adsorbed indium cluster of 6 atoms on clean TiN(100), lowest-energy flat-lying configuration
functional: r2SCAN+rVV10
minimum In–In distance within the cluster: 3.05 angstrom
closest contact with a surface N atom: 2.36 angstrom
cluster net charge from Bader analysis: 0.27 e
Hirshfeld net spin population N↑ − N↓ of the cluster: 0.0 Bohr magnetons
cluster–support adhesion energy, E_adh (gas-phase cluster fixed in the adsorbed geometry as reference, positive for binding): 7.21 eV